Calculated properties

crystal  symmetry  method  N(E) within ~0.2 eV of E_F [states/eV per atom]
Rb2Cu2HfTe4 (rubidium copper hafnium telluride)  C2/m, monoclinic  r2SCAN meta-GGA  0.097